| compound | symmetry | method | Poisson's ratio (Hill average) | longitudinal speed of sound in a polycrystal [km/s] | transverse speed of sound in a polycrystal [km/s] | elastic Debye temperature [K] |
|---|---|---|---|---|---|---|
| NbB12 | Fm-3m, No. 225 | PBEsol | 0.210 | 11.27 | 6.833 | 1147 |